{"formula": "4H-silicon carbide", "sg": "P63mc", "case": "Cl-C pair (Cl(C)–C(i)), on the hexagonal site of C, net spin 0 μB at charge +1 and 1 μB at charge 0, in a metastable form at charge +1", "xc": "DD-r2SCAN + one-dimensional multiphonon theory with HSE06 coupling", "remark": "it has rearranged away from the named sites; from an extrapolated curve; such values missed their lab check badly, and real capture can be far faster", "direct multiphonon capture cross-section at 300 K (electron capture at charge +1) [cm²]": 1.1e-14}
{"formula": "InGaZnO4", "sg": "P2/m", "case": "Al on Zn's site next to a vacancy of Zn, with its cations ordered, net spin 1 μB at charge 0 and 0 μB at charge -1", "xc": "r2SCAN + one-dimensional multiphonon theory with HSE06 coupling", "remark": "one charge is never the lowest (negative U); such values missed their lab check badly, and real capture can be far faster", "direct multiphonon capture cross-section at 300 K (electron capture at charge 0) [cm²]": 4.5e-22}
{"formula": "rutile (titanium dioxide)", "case": "Ti monovacancy (VTi), net spin 1 μB at charge -1 and 0 μB at charge -2, in a metastable form at charge -2", "xc": "HISS + one-dimensional multiphonon theory with HSE06 coupling", "remark": "one charge is never the lowest (negative U); depends on the cell's size; the host also self-traps holes; from an extrapolated curve; near or past the s-wave limit, so it only shows fast capture; such values missed their lab check badly, and real capture can be far faster", "direct multiphonon capture cross-section at 300 K (hole capture at charge -2) [cm²]": 5.4e-15}
{"formula": "monoclinic gallium oxide", "case": "Hf-vacancy pair (HfGa–VGa), on the Ga site with 4 O neighbours at a mean 1.84 Å and the Ga site with 4 O neighbours at a mean 1.84 Å, net spin 2 μB at charge 0 and 1 μB at charge -1", "xc": "DD-r2SCAN + one-dimensional multiphonon theory with HSE06 coupling", "remark": "it has rearranged away from the named sites; one charge is never the lowest (negative U); from an extrapolated curve; such values missed their lab check badly, and real capture can be far faster", "direct multiphonon capture cross-section at 300 K (electron capture at charge 0) [cm²]": 4.8e-20}
{"formula": "ferroelectric orthorhombic hafnium oxide", "case": "C atom occupying an O lattice site (CO), on the O site with 4 Hf neighbours at a mean 2.18 Å, net spin 1 μB at charge +5 and 0 μB at charge +4", "xc": "r2SCAN + one-dimensional multiphonon theory with HSE06 coupling", "remark": "it has rearranged away from the named sites; one charge is never the lowest (negative U); an unsure charge correction; a lower structure may be missing; the repulsion is overstated; such values missed their lab check badly, and real capture can be far faster", "direct multiphonon capture cross-section at 300 K (hole capture at charge +4) [cm²]": 2.6e-22}